compound, symmetry, system, method, remark, result
baddeleyite (zirconia), -, "Cl_O-F_i associate, charge -1, spin 1/2, on the O site with 3 Zr at a mean 2.09 Å, about C1 symmetry, nucleus: Zr with 7 O at 2.04 to 2.35 Å and 1 Cl at 3.26 Å, 4.01 Å from the atom with the most spin", DD-PBE0 on HSE06 geometries, "not checked against measurements; the sign means little, as η is near 1", quadrupole interaction constant eQV_zz/h for zirconium-91 28.3 MHz
hexagonal La2O3, P-3m1, "Ge on La's site next to interstitial O, charge +2, spin 1/2, about C1 symmetry, nucleus: O with 1 O at 1.32 Å and 3 La at 2.58 to 3.27 Å, part of the defect and with the most spin", hybrid DFT (HSE06), -, p contribution to the site's PAW-sphere spin magnetisation 0.457 electrons
amorphous InGaZnO4 with a surface OH density of 6.9 nm⁻², -, "band of the Mo-O stretch of O bonded to Ga and Mo (the higher in wavenumber of 2 such; one mode per cell) at the reacting site after the step O-MoO2Cl* + H2O → O-MoO2(OH)* + HCl (earlier: MoO2Cl2 binds at O-H and loses Cl as HCl), 1.2 nm² per periodic cell", rev-vdW-DF2, "such values missed their lab check in r2SCAN+rVV10; one small patch, and a learned potential made the glass; the product may have lower forms", harmonic vibrational frequency 897 cm⁻¹
chlorinated monoclinic HfO2(-111) surface at a Cl coverage of 9.2 nm⁻², -, "ligand transfer Cl* + Al(CH3)3 → CH3* + AlCl(CH3)2, which hands CH3 to a top Hf atom (originally bonded to 4 O and 3 Cl), 1.31 nm² slab cell", RPBE//r2SCAN+rVV10, r2SCAN+rVV10 missed its lab check on barriers; a far lower form of the product probably exists; a lower path may exist; includes the strain of a crowded layer, reverse activation barrier relative to the adsorbed products 1.09 eV
wurtzite AlN, P63mc, "B on Al's site next to Sc on Al's site, charge +1, Cs symmetry, local vibrational mode: the highest of 2, mainly a stretch of N-B", DFT (r2SCAN), -, harmonic frequency 1038 cm⁻¹; mode wavenumber in the harmonic approximation (defect B as B-10 rather than B-11) 1070 cm⁻¹; harmonic vibrational frequency with one ¹⁴N atom 1.48 Å from the defect's B replaced by ¹⁵N 1029 cm⁻¹
the reaction N2O* → NO* + N* on Rh(111) precovered with 1.9 acac per nm², -, "1.57 nm² cell, acac: acetylacetonate", harmonic transition-state theory on optB88-vdW//rev-vdW-DF2, the same calculation in rev-vdW-DF2 missed its lab check on clean surfaces' barriers, "base-10 logarithm of the forward reaction rate constant in s⁻¹ at 200 °C 9.2; base-10 logarithm of the forward reaction rate constant in s⁻¹ at 300 °C 9.8; base-10 logarithm of the forward reaction rate constant in s⁻¹ at 400 °C 10.2; log10 of the reverse rate coefficient in s⁻¹ per surface site at 300 °C, for unit coverages of the reacting species -5.8; decadic logarithm of the reactive sticking coefficient at 300 °C in the absence of blocking by the layer -0.4"
the aqueous cleavage of the Si-N bond of SiF2-NH in the ring SiF2NH(SiH2NH)3 (a cluster model of silicon nitride) by OH⁻, -, "3 further explicit waters, etchant at 1 mol/L, a second alternative to the lowest path found, associative path", ωB97M-V/SMD//B3LYP-D4, this method missed its lab check; ωB97M-V's Si-N barriers are far below those from measured etch rates, ΔG‡ at 25 °C (maximum rise in G from the reactants or any prior minimum) 63.8 kJ mol⁻¹
"TiO2 (α-PbO2 prototype, 16 f.u.) with 1 Gd-for-Ti and 1 Ta-for-Ti substitutions", -, "minimum-energy configuration among those examined, at zero applied stress", DFT (LDA), the same calculation in r2SCAN+rVV10 missed its lab check; the rutile cell can't hold a distortion that may lower it; the α-PbO2-type cell is partly reconstructed; these methods wrongly put other TiO2 phases below rutile; the α-PbO2-type cell's phonons weren't tested, total-energy difference (this phase minus rutile) -61.1 meV per formula unit
reaction Ni(tmeda)Cl2(g) + 11 AlH(CH3)2(g) → NiAl3(s) + 6 Al(CH3)3(g) + 2 Al(CH3)2Cl(g) + tmeda(g) + 11/2 H2(g), -, tmeda: tetramethylethylenediamine, CCSD(T) with measured sublimation enthalpies and rev-vdW-DF2's formation energy of the solid, -, reaction enthalpy ΔH at T = 298 K -7.43 eV
clean β-Si3N4(0001) surface, -, "surface N atom (bonded to 2 Si, and to C of the adsorbate; 0.2 Å below the adsorbate-free surface's top heavy atom) beside reacted HCOOH (split into OH (on Si) and CHO (on N and Si)), surface coverage 0.67 nm⁻²", r2SCAN ΔSCF on r2SCAN+rVV10 geometries, "its lab check passed, but had no case like this; the surface is metastable, as it has a lower form; other products may be lower; less sure, as electrons probably drifted into a level that the hole pulls down", "binding energy Eb of the nitrogen 1s level with respect to the vacuum level of the surface without adsorbates (calibrated to one measured line) 405.09 eV; N 1s chemical shift referenced to the substrate's own N 1s line 2.45 eV; N 1s XPS shift due to final-state effects, measured from the substrate's own peak 0.27 eV"
the aqueous cleavage of the Si-O bond of Si(OSiH3)(OH)2-OSiH3 (a cluster model of SiO2) by acid hydrolysis with H3O⁺, -, "1 further explicit water, etchant at 1 mol/L, associative path", B3LYP-D4/C-PCM, this method missed its lab check; with so few waters the barrier may be far off, free energy rise between the two structures that determine the ωB97M-V barrier (25 °C) 89.1 kJ mol⁻¹
wurtzite zinc oxide, -, "As_O, N↑ − N↓ equivalent to 1 μB at q = +4 and 0 μB at q = +3", DFT (r2SCAN), "it has rearranged away from the named sites; one charge is never the lowest (negative U); the same atoms are lower as another defect; an unsure charge correction; one charge would lose its carrier to a band; such barriers missed their lab check, and real ones can be far lower", "classical barrier to hole trapping by the defect in charge state +3, from configuration-coordinate curves 0.42 eV"
GaAs, F-43m, "interstitial Be at the Ga core of the 90° Shockley partial, Burgers vector 1/6⟨112⟩, line along ⟨110⟩, glide plane (111), core structure: glide set, with the double-period reconstruction, one defect per 16.0 Å of line", HSE06 on r2SCAN geometries, "the same calculation in r2SCAN missed its lab check in Si; includes the potential of a charged line, which depends on the cell", "defect–dislocation binding energy at EF = EV + 0.45 eV, positive for attraction 1.46 eV; defect–dislocation binding energy at EF = EV + 1.19 eV, positive for attraction 1.21 eV"
OSG network (SiCOH) of composition Si32C16O48H32 whose bridging units are 25% CH2, -, "reaction Si-O + H2S → Si-SH + H-O of one molecule with one Si-O bond, one site picked for a low-lying TS, d(Si–O) = 1.64 Å, ∠Si–O–Si = 135°, attacked Si bound to 3 O + 1 C, leaving O to 2 Si", transition-state theory on r2SCAN+rVV10, "not checked against measurements; the glass is a bond-switching model; may be several orders of magnitude too high; rough, as the saddle's unstable mode wasn't resolved; no tunnelling or back reaction", "log₁₀ k (k in s⁻¹, from the reactant complex, 25 °C) -15.8; decadic logarithm of the rate in s⁻¹, normalised per bond, with the dissolved molecules in equilibrium with 1 bar of gas at 25 °C -21.2"
amorphous indium gallium zinc oxide with an atomic ratio of In:Ga:Zn = 2:1:3, -, "O atom (bonded to 1 In, 1 Ga and 1 Zn at 1.85 to 2.13 Å), quenched, defect-free, sample ID 7", r2SCAN with semicore states, such values missed their lab check; a learned potential made the glass, ¹⁷O C_Q 5.34 MHz
galena (PbS), Fm-3m, "interstitial Mo, with the pure elements as reservoirs", rev-vdW-DF2 with HSE06 band edges, a lower state may be missing; not checked against measurements, defect formation enthalpy with the Fermi energy at midgap 3.12 eV; favored charge state for the Fermi level at the gap center 4 e
α-cristobalite SiO2(101) surface with 4.9 single silanol groups per nm², -, "band of the wag of OH2 bonded to Mg (mixed with the rock of OH2 bonded to Mg; skeletal bend at Si bonded to four O; one mode per cell) at the reacting site before the step Mg-O-H* + HfCl4 → Mg-O-HfCl3* + HCl (earlier: MgCp2 binds at O-H and loses Cp as CpH, then H2O replaces the grafted group's Cp with OH, releasing CpH), 1.6 nm² per periodic cell", rev-vdW-DF2, "such values missed their lab check in r2SCAN+rVV10; other bonds also changed, which the equation doesn't show", harmonic vibrational frequency 843 cm⁻¹
adsorbate-free Re(0001) surface, -, "ordered monolayer of the carboxylic acid C9H18O2 (R-COOH → RCOO* + ½ H2, R = octyl)", r2SCAN+rVV10 on rev-vdW-DF2 geometries, "not checked against measurements; a small difference, which magnifies errors", grafting energy per additional molecule between grafting densities of 3.81 and 4.36 nm⁻² (negative = favourable) -2.2 eV; grafting energy per additional molecule between grafting densities of 4.36 and 5.08 nm⁻² (negative = favourable) -2.0 eV
F diffusion along the Σ7 (21-30)[0001] symmetric tilt grain boundary in hcp Ru, -, -, DFT (PBEsol), the same calculation in r2SCAN missed its lab check, "Q along [0001] (formation + migration) 0.79 eV; Q along [4-510] (formation + migration) 3.06 eV; activation energy in the easiest direction minus the bulk value -1.13 eV; activation energy in the easiest direction minus the bulk value, plus the segregation energy -3.36 eV"
interstitial F at the metastable form of the coincidence interface of C54 TiSi2(001) with N-terminated TiN(111), -, "one solute atom per 1.38 nm², matched at 7:19 surface cells, rotated by 4.2°, TiN strained by -3.1% and -3.6%, with a the shortest axis and c the longest", RPBE, "the same calculation in r2SCAN missed its lab check; an idealized interface, with no sites tried inside the TiN; the clean interface may be only metastable; the fracture surfaces are metastable; the host has moments that may be an artifact; the conductor would break within itself first", "ΔW_sep per solute atom (Rice-Wang), solute on the TiSi2 fracture surface, negative for embrittlement -2.90 eV"
an In vacancy near the interface of Al2O3 on As-terminated In0.5Ga0.5As(001), -, "8.4 Å into the In0.5Ga0.5As from interface 2, the lower As-terminated (001) face of In0.5Ga0.5As against Al2O3, at a site bonded to 4 As", hybrid DFT (HSE06), one site in one model; the defect moves or rebonds away from this site, "total spin magnetic moment (q = 0) 1 Bohr magnetons; nearest As–As spacing across the vacancy for q = 0 2.47 Å; max. Hirshfeld spin per atom (Ga, q = 0) 0.18 Bohr magnetons"
normal spinel magnesium aluminate, -, Ta_Mg, DD-RSH-CAM, -, no-phonon line energy for hole trapping by the defect in charge state +2 5.01 eV; lattice relaxation energy for hole capture by the +2 charge state 1.44 eV; average phonon energy ⟨ħω⟩ for hole trapping at a defect of charge +2 96 meV; lower bound on the electron–phonon coupling strength (Huang–Rhys S) for hole capture at defect charge +2 15.1; classical barrier ΔEb for non-radiative hole capture in the +2 charge state 2.20 eV; peak emission energy Eem for hole capture at charge +2 (if radiative) 3.57 eV
amorphous indium gallium zinc oxide with an atomic ratio of In:Ga:Zn = 1:2:1, -, "Zn atom (bonded to 3 O; to 4 O without the defect; 2.72 Å from the defect) at an O vacancy holding two H (charge 0; as two H on metals; the missing O was bonded to 2 Ga and 1 Zn; nearest metals Ga at 1.7 Å, Zn at 2.6 Å, Ga at 2.6 Å, Ga at 3.1 Å and Ga at 3.1 Å)", LAK on r2SCAN geometries, such values missed their lab check; a learned potential made the glass; includes a lasting rearrangement of the glass, ⁶⁷Zn C_Q 45.7 MHz
pristine (110) surface of rutile TiO2, -, "ordered monolayer of the phosphonic acid C2H7O3P (R-PO(OH)2 → RPO3H* + H*, R = ethyl, H* on a surface anion), 5.23 molecules/nm², 2 per cell", BEEF-vdW on rev-vdW-DF2 geometries, "this kind of calculation missed its lab check; sensitive to the slab's thickness; such changes were mostly too negative; not every molecule is bonded to the surface; a proton has passed between the heads, so the equation gives their average form", "work function change upon coating (vacuum level shift, no band bending) -0.82 eV"
reaction 2 MoCl4(g) + 8/3 NH3(g) → Mo2N(s) + 5/6 N2(g) + 8 HCl(g), -, -, RPBE//rev-vdW-DF2, "this method missed its lab check, putting depositions too far uphill", "reaction energy from total electronic energies 3.09 eV; reaction free energy ΔG(T = 200 °C, pi = 1 bar for each gas) 0.04 eV; reaction free energy ΔG(T = 300 °C, pi = 1 bar for each gas) -0.43 eV; reaction free energy ΔG(T = 400 °C, pi = 1 bar for each gas) -0.91 eV"
"SiClI/MoSi2(110) (tetragonal phase, Mo/Si-terminated)", -, -, rev-vdW-DF2, "some starts fell apart, so it may be short-lived", q_ads (Bader) -0.54 e; ΔΦ (after minus before adsorption) at one adsorbate per 1.25 nm² 0.43 eV; highest unscaled harmonic adsorbate frequency ω_max 288 cm⁻¹
germanium (Ge), No. 227, "ordered alloy with In substituting for 1 of 16 Ge atoms, charge-neutral Ge15In cell with F-43m symmetry, sheared on the (111) plane in the [11-2] direction, remaining stresses relaxed to zero", DFT (r2SCAN), -, relative change in shear-plane spacing at 21% shear strain 0.0 %; relative change in shear-plane spacing at 24.5% shear strain -0.1 %; relative change in shear-plane spacing at 25.9% shear strain -0.1 %; relative change in shear-plane spacing at 28% shear strain -0.1 %; relative change in shear-plane spacing at 31.5% shear strain -0.2 %; relative change in shear-plane spacing at 35% shear strain -0.5 %
the intermediate in the aqueous cleavage of the Ge-Si bond of Ge(SiH3)(OH)2-SiH3 (a cluster model of SiGe) by water, -, "6 further explicit waters, in pure water, direct path with no adduct; at this point: with the bond broken and a new group on the center", B3LYP-D4/C-PCM, -, Ge–Si distance to the leaving group 4.216 Å
pristine p(2×2)-reconstructed Si0.5Ge0.5(100) slab with tilted dimers after O adsorption at 1.6 per nm², -, "removal of one surface atom as GeO(g), 1.23 nm² slab cell", rev-vdW-DF2//r2SCAN+rVV10, "not checked against measurements; a rebuilt layer, which a real surface needn't reach; an upper bound; one random arrangement of the alloy", "minimum removal energy over the sites sampled, any ligands coming from the surface 4.23 eV"
the aqueous oxidation of the Si-H bond of SiH(SiH3)2-H (a cluster model of silicon) by H2O2, -, "4 further explicit waters, etchant at 1 mol/L, an alternative to the lowest path found, one-step oxidation", PBE0-D3(BJ)/SMD//B3LYP-D4, this method missed its lab check, ΔG‡ at 25 °C (maximum rise in G from the reactants or any prior minimum) 142.0 kJ mol⁻¹
Pt(CH2CHCH)_ads → Pt_ads + CH2CHCH_ads on platinum (111), -, -, optB88-vdW//rev-vdW-DF2, the same calculation in rev-vdW-DF2 missed its lab check, activation energy from the adsorbed reactant 0.71 eV
HI on Al/Sc-terminated Al3Sc(111) with 6.0 preadsorbed I atoms/nm², -, slab cell with a surface area of 1.16 nm², optB88-vdW//rev-vdW-DF2, the same calculation in rev-vdW-DF2 missed its lab check on clean surfaces, adsorption energy (negative values indicate binding) -0.30 eV